Simulation summary

| Compound | Space group | System | Theory | Remark | Result |
|---|---|---|---|---|---|
| alpha-aluminum oxide | - | P on the O site | r2SCAN | - | nearest-neighbour P–O distance, charge state +7 1.50 Å; off-center displacement of P (charge state +7) 2.14 Å; nearest-neighbour P–O distance, charge state +5 1.53 Å; off-center displacement of P (charge state +5) 1.28 Å; nearest-neighbour P–O distance, charge state +4 1.60 Å; off-center displacement of P (charge state +4) 1.29 Å |
| rutile GeO2 | P42/mnm | P on O's site | HSE06 | - | nearest-neighbour P–O distance, charge state +5 1.62 Å; off-center displacement of P (charge state +5) 1.49 Å; nearest-neighbour P–O distance, charge state +3 1.65 Å; off-center displacement of P (charge state +3) 1.26 Å; nearest-neighbour P–O distance, charge state +1 1.70 Å; off-center displacement of P (charge state +1) 0.78 Å |
| zircon (ZrSiO4) | - | P on the Zr site | DD-RSH-CAM | - | nearest-neighbour P–O distance, charge state +1 1.59 Å; off-center displacement of P (charge state +1) 0.91 Å; nearest-neighbour P–O distance, charge state -1 1.67 Å; off-center displacement of P (charge state -1) 0.67 Å; nearest-neighbour P–O distance, charge state -2 1.74 Å; off-center displacement of P (charge state -2) 0.49 Å |
| WO3 (tungsten(VI) oxide) | P2_1/c | P on the O site, Wyckoff position 4e, coordinated by 2 W at 1.97 Å on average | HSE06 | this charge state isn't settled | nearest-neighbour P–O distance, charge state +3 1.66 Å; off-center displacement of P (charge state +3) 1.60 Å; nearest-neighbour P–O distance, charge state +2 1.65 Å; off-center displacement of P (charge state +2) 1.62 Å |